- C8H14O4 in P1: HSE06+D3(BJ) (remark: doubtful) electron effective mass 6.00 m_e
- WAlO4 in C2/m, +3% isotropic strain within the (100) plane: DFT (PBEsol) (remark: doubtful) electron effective mass 2.21 m_e
- C30H18 in C2/c, at p = 4 GPa: AK13 electron effective mass 1.20 m_e
- cubic CaSiO3 perovskite in Pm-3m, -4.5% uniaxial strain along [001]: DFT (PBEsol) electron effective mass 0.40 m_e
- InBr3, sheet: HSEsol electron effective mass 0.60 m_e
- PbIn2SnO6 in R-3, at 1.5 GPa: HSE06 hybrid DFT electron effective mass 0.30 m_e
- LuInCr2O8 in P-3m1: DFT (PBEsol) electron effective mass 1.24 m_e
- Mg2Ga2S2Se3 in P-3m1: r2SCAN+D3(BJ) electron effective mass 0.17 m_e
- C8H9NOS in P-1: HSE06+D3 electron effective mass 3.64 m_e
- Cs2GeCl2At2 in I4/mmm: r2SCAN meta-GGA electron effective mass 0.30 m_e
- Cs2HfBr5I in I4mm, -2% isotropic strain within the (110) plane: LAK (remark: doubtful) electron effective mass 1.56 m_e
- C6H4BrNO in P21: r2SCAN+D3(BJ) (remark: doubtful) electron effective mass 3.86 m_e
- ordered Sn0.2Ge0.2Si0.6 in Imm2: DFT (PBEsol) (remark: doubtful: the gap is so narrow that the bands may be inverted) electron effective mass 0.27 m_e
- KMgAsO4 in I-4: HSE06 hybrid DFT electron effective mass 0.50 m_e
- C6H7FO3 in P1, at p = 4 GPa: mBEEF electron effective mass 1.89 m_e
- h-boron nitride in P63/mmc, -4.5% isotropic strain within the (0001) plane: rev-vdW-DF2 electron effective mass 0.52 m_e